When Ti₂V₃C₄ (31-2) (C2/m) is calculated with r2SCAN meta-GGA, the specific surface energy is 1.81 J m-2.

When ZnInAsTe (R3m) is calculated with HSE06 with spin-orbit coupling where it matters, averaged at 300 K, over all directions, the direction-averaged hole mass from HSE06 is 0.49 m₀.